Task: estimate the DFT-HSE06 result for V_Ge near the interface of Si0.75Ge0.25 grown pseudomorphically on Si(001) (in the Si0.75Ge0.25, 7.6 Å away from interface 1, site bonded to 2 germanium and 2 silicon atoms) (remark: one site in one model; one charge is only metastable; this method missed its lab check).
Answer: trap energy ET − Ev in Si0.75Ge0.25 band-edge reference, vertical transition +2 → +1 -0.02 eV, E_relax after vertical transition (+2 → +1) 0.16 eV, trap energy ET − Ev in Si0.75Ge0.25 band-edge reference, vertical transition +1 → +2 -0.27 eV, E_relax after vertical transition (+1 → +2) 0.09 eV and ΔQ = (Σ mi ΔR_i²)^½ between charge states +2 and +1 3.5 amu^½ Å

Q: What does r2SCAN ΔSCF give for an In atom (neighbours O at 2.08, 2.13, 2.14, 2.16 and 2.18 Å; nearest metal In at 3.24 Å; 2.47 Å from the defect) at an O vacancy (charge +2; the missing O was bonded to 1 In, 1 Ga and 2 Zn; nearest metals Zn at 2.1 Å, In at 2.5 Å, Ga at 2.6 Å, Zn at 2.7 Å and Zn at 3.5 Å) in amorphous InGaZnO_x (In/Ga/Zn molar ratio 4/2/3) (remark: not checked against measurements; a learned potential made the glass; includes a lasting rearrangement of the glass; without the cell's charged background, about 0.2 eV higher per unit of positive charge)?
A: The In 3d chemical shift in binding energy, referenced to the average of all In sites in the defect-free film is 0.36 eV.

Task: estimate the DFT-HSE06 result for the (O_C + H_i) complex in 4H-silicon carbide (P63mc) (charge-state-specific ground-state geometry) (remark: not checked against measurements).
Answer: V_rel (q = -1, EF = VBM) 4.8 Å^3, defect relaxation volume in charge state -1 at EF = E_CBM 4.5 Å^3, ∂E^f/∂ε_biax, (001) plane, tensile ε > 0, q = -1, EF = VBM 43 meV/%, lowest slope of formation energy vs. tensile strain among defect orientations, uniaxial stress along [100], charge -1, Fermi level at the valence band maximum -28 meV/% and strain coefficient of the formation energy (tension positive) for uniaxial loading along [100] with free lateral relaxation, most positive over orientations, charge -1, Fermi level at EV 104 meV/%

Task: estimate the ωB97M-V//ωB97X-D3(BJ) result for the gas-phase dissociation HfHCl⁺ → HfH + Cl⁺ (remark: not checked against measurements).
Answer: fragmentation energy at 0 K 10.91 eV

Task: estimate the r2SCAN+rVV10 result for the reaction HfCp(NMe2)3 → Hf(C5H5)(NMe2)2* + NMe2* (HfCp(NMe2)3 = (cyclopentadienyl)tris(dimethylamido)hafnium) at a full inhibitor layer of (dimethylamino)trimethylsilane (bound by SiMe3(NMe2) → SiC5H14N* + ½ H2; 1.9 per nm²) on bare Ru(0001) (1.57 nm² cell) (remark: not checked against measurements; the inhibitors move aside, over an unknown barrier).
Answer: reaction energy from the separated reactants to the adsorbed products 0.79 eV

Q: What does DD-RSH-CAM give for Pt_i in sinoite (disilicon dinitride oxide) (remark: a lower state may be missing; a further charge may be stable; the carriers may be the host's own; a charge may not be stable; this method missed its lab check)?
A: The lowest thermodynamically stable charge state is -4 e.

Task: estimate the PBE0-D3(BJ)/SMD//B3LYP-D4 result for the conversion of [In(OH)3(NH2)]⁻ and H2O to [In(OH)4]⁻ and NH3 in water (1 M undissociated species in pure water, implicit solvent only) (remark: checked against only a few measurements).
Answer: change in Gibbs energy on reaction at 25 °C -44.9 kJ/mol

Task: estimate the DFT-r2SCAN result for an O atom (bonded to 1 In, 1 Ga and 2 Zn; 2.97 Å from the defect) at interstitial H (charge -1; as H on metal; nearest metals Zn at 1.7 Å, In at 1.9 Å, Zn at 2.8 Å, Zn at 2.9 Å and Zn at 3.2 Å) in amorphous InGaZnO_x (In/Ga/Zn molar ratio 1/3/6) (remark: such values missed their lab check; a learned potential made the glass; usually not the lowest form at this charge).
Answer: ¹⁷O quadrupole coupling C_Q (eQV_zz/h) -2.16 MHz and η (EFG) 0.14

Q: What does PBEsol on r2SCAN geometries give for slip by 1/2[110] on the (001) plane in titanium monocarbide (Fm-3m) (remark: not checked against measurements)?
A: The γus (normal relaxation only) is 3172 mJ/m².

Q: What does r2SCAN+rVV10 give for a single Au atom adsorbed at an A-type, square-microfaceted step of Cu(111) (remark: this method missed its lab check on metal adatoms)?
A: The Ead at the lower side of the step edge (isolated-atom reference, negative = stable) is -4.123 eV.

Q: What does r2SCAN+rVV10 give for Hf(NMe2)4 adsorbed on TiN(111), with a full layer of O in the places of the next N (associative (non-dissociative) adsorption at 0.68 nm⁻²) (remark: an idealized termination; a bond of the surface opens)?
A: The net Bader charge of the adsorbate is 0.30 e and the ΔΦ_ads is -2.18 eV.

Q: What does PBE0-D3(BJ)//ωB97X-D3(BJ) give for the ScH(NH2) + H channel of gas-phase ScH2(NH2) dissociation (remark: not checked against measurements)?
A: The bond dissociation energy (BDE) at 0 K is 2.98 eV.

Q: What does PBEsol + Landauer transport give for the asymmetric (1 3 -3)/(2 0 -3) grain boundary of C54 TiSi2 with 103° misorientation (with c the longest axis and a the shortest) (remark: the same calculation in r2SCAN missed its lab check on pure metals' clean boundaries; a form of nearly equal energy has another resistance)?
A: The RA is 1.44 fΩ m², the mean reflection coefficient for electrons is 47.2 % and the Landauer G/A is 0.3278 ×10¹⁵ S/m².

Task: estimate the optB88-vdW//rev-vdW-DF2 result for CH3CH(CH3)NCHCNCH(CH3)CH3(ads) → CH3CH(CH3)NCCHNC(CH3)CH3(ads) + H(ads) on CoSi(100) with mixed Co/Si termination (remark: the same calculation in rev-vdW-DF2 missed its lab check).
Answer: forward activation barrier from the adsorbed reactant 0.94 eV

Q: What does optB88-vdW//rev-vdW-DF2 give for SiICH2CHCH2* decomposition to CH2CHCH2* + SiI* on an Ni-terminated δ-Ni2Si(100) slab with axes labelled so that b < a < c (remark: not checked against measurements; a bond is so stretched that an adsorbate may be little more than its pieces)?
A: The energy of reaction with all species adsorbed separately is 0.13 eV.

Task: estimate the r2SCAN+rVV10 result for a surface Si atom (bonded to 3 Co and 3 Si, and to O of the adsorbate; level with the adsorbate-free surface's top heavy atom) beside reacted H2O2 (split into OH (on Si) and OH (on Co and Si)) on bare CoSi2(111), ending in a Si-Co-Si trilayer (coverage 0.91 per nm²) (remark: other products may be lower).
Answer: shortest Si–Co bond length 2.27 angstrom, length of the longest silicon–cobalt bond 2.32 angstrom, smallest bond length d(Si–Si) 2.56 angstrom, longest Si–Si bond length 2.60 angstrom and interatomic distance of the Si-O bond (substrate to adsorbate) 1.68 angstrom